DFT results

Experiment gives HgSe (F-43m) at ambient pressure a band gap of 0.0 eV (zero-gap material). We ran HSE12s on rock salt mercury selenide (Fm-3m, #225) (at 4.5 gigapascals) and found that its computed band-gap energy is 0.0 eV. When Sc2CrCo3 intermetallic (R-3m, #166) is calculated with HSE06 hybrid DFT, the computed band-gap energy is 0.0 eV.